At the PBEsol (partly with r2SCAN force constants) + T-matrix and Boltzmann transport level, Co on Si's site in diamond cubic Si (Fd-3m) (neutral, 1 unpaired electron, 1e20 defects/cm³) (remark: the same calculation in r2SCAN missed its lab check; leaves out scattering by the defect's spin or reorientation; rough, as its electronic state depends on the k-points) shows a κ_lat at 300 K with boundary scattering (L = 20 nm) of 10.8 W m-1 K-1, a κ_lat at 300 K with boundary scattering (L = 100 nm) of 18.7 W m-1 K-1 and a κ_lat at 300 K with boundary scattering (L = 1000 nm) of 25.5 W m-1 K-1.
According to PBE0-D3(BJ)//ωB97X-D3(BJ), gaseous Mo(NH2O)(OH)I2 (remark: the singlet is spin-contaminated, so the true gap may be twice this) has a singlet–triplet energy difference (singlet minus triplet) of 34.6 kJ/mol.